Calculated properties

compound  symmetry  case  theory  remark  principal ¹⁷O hyperfine value (smallest in size) [MHz]  principal ¹⁷O hyperfine value (middle in size) [MHz]  principal ¹⁷O hyperfine value (largest in size) [MHz]  core-polarization part of the isotropic ¹⁷O hyperfine coupling [MHz]
alpha-Al2O3  R-3c  Hf on Al's site next to Si on Al's site, charge -1, spin 1/2, about C3 symmetry, nucleus: O with 4 Al at 1.86 to 1.98 Å, 3.0 Å from the atom with the most spin, mean of 3 alike  HSE06  this charge is never the stable one  -30.3  -30.4  -40.8  1.97